Simulation summary

r2SCAN run on IrCu4Zn5 [P4/mmm] finished: elastic shear modulus = 52.9 GPa, Young's modulus (Y) = 142 GPa, Poisson coefficient = 0.34, ρ_calc = 10.1 g/cm³, bulk modulus −V(∂P/∂V) = 149 GPa, AU = 4.3
r2SCAN run on Sr2PdGe2 [C2/m] finished: mean net atomic charge of Sr from Bader analysis = 1.36 e, mean net atomic charge of Pd from Bader analysis = -0.92 e, mean net atomic charge of Ge from Bader analysis = -0.91 e
r²SCAN+rVV10 run on BaAgSeI [R-3m] finished: density-of-states mass of conduction electrons = 0.36 m0, Nc at 300 K = 5.4e+18 cm^-3, energy distance from the lowest conduction band to the next = 0.41 eV, mh* = 1.8 m0, mdh* = 2.1 m0, VB effective density of states at 300 K = 7.4e+19 cm^-3
r2SCAN run on K3MgPu2O9 [P-3m1] finished: formation energy = -2.47 eV per atom
r2SCAN run on LaY4P5 [Immm] finished: ε1 at 633 nm = 8.1, imaginary dielectric function ε2(633 nm) = 9.6
r2SCAN run on MgNi3P2 [C2/m] finished: abs. cross section per particle volume (small sphere in water, 400–700 nm) = 18 μm²/μm³, abs. cross section per particle volume (small sphere in water, 700–1350 nm) = 5.3 μm²/μm³
r2SCAN run on K2TiOs3O12 [C2] finished: net magnetic moment μ = 0.06 Bohr magnetons per atom
r2SCAN run on HfZrCuIn [P4mm] finished: Hf 5d PDOS per atom integrated over occupied states = 3.2, occupied Hf 5d band center relative to the Fermi level = -2.00 eV, Zr 4d PDOS per atom integrated over occupied states = 3.2, occupied Zr 4d band center relative to the Fermi level = -1.73 eV, Cu 3d PDOS per atom integrated over occupied states = 9.6, occupied Cu 3d band center relative to the Fermi level = -3.48 eV